Simulation summary

[r²SCAN] low-density a-InGaZnO4 (ρ = 5.24 g/cm³), Ga atom (bonded to 4 O; 3.24 Å from the defect) at an O vacancy holding two H (charge 0; as two H on metals; the missing O was bonded to 1 In, 1 Ga and 1 Zn; nearest metals Ga at 1.7 Å, Zn at 1.8 Å, In at 2.7 Å, Zn at 2.8 Å and In at 3.5 Å) (remark: such values missed their lab check; a learned potential made the glass; the sign means little, as η is near 1): gallium-71 quadrupolar coupling C_Q = -11.4 MHz, ηQ = 0.94